With r²SCAN, we obtain for TmCuSi in P6$_3$/mmc an average Bader volume of Tm of 15.1 Å³, an average Bader volume of Cu of 16.4 Å³ and an average Bader volume of Si of 21.7 Å³.
Calculations on Ca5Au6 in Immm with r²SCAN yield an average Bader volume of Ca of 14.0 Å³ and an average Bader volume of Au of 35.2 Å³.
Calculations on Mg$_5$AgGa$_2$ in Pbam with r²SCAN yield an average Bader volume of Mg of 7.4 Å³, an average Bader volume of Ag of 38.3 Å³ and an average Bader volume of Ga of 39.5 Å³.
With r²SCAN+rVV10, we obtain for Cs3PbHg2Cl9 in P-3m1 an average Bader volume of Cs of 39.7 Å³, an average Bader volume of Pb of 22.1 Å³, an average Bader volume of Hg of 19.1 Å³ and an average Bader volume of Cl of 32.1 Å³.
Calculations on ZrPtZn$_3$ in P2$_1$/m with r²SCAN yield an average Bader volume of Zr of 14.9 Å³, an average Bader volume of Pt of 20.8 Å³ and an average Bader volume of Zn of 14.3 Å³.
Calculations on Tl$_2$CeU$_3$O$_{12}$ in R-3m with r²SCAN yield an average Bader volume of Tl of 38.0 Å³, an average Bader volume of Ce of 16.2 Å³, an average Bader volume of U of 14.4 Å³ and an average Bader volume of O of 17.1 Å³.
With r²SCAN+rVV10, we obtain for Ba$_3$AlS$_4$Br in Pnma an average Bader volume of Ba of 26.6 Å³, an average Bader volume of Al of 4.8 Å³, an average Bader volume of S of 32.9 Å³ and an average Bader volume of Br of 35.5 Å³.
With r²SCAN+rVV10, we obtain for La$_6$AsP$_3$Se$_2$ in C2/m an average Bader volume of La of 22.8 Å³, an average Bader volume of As of 35.1 Å³, an average Bader volume of P of 32.6 Å³ and an average Bader volume of Se of 33.6 Å³.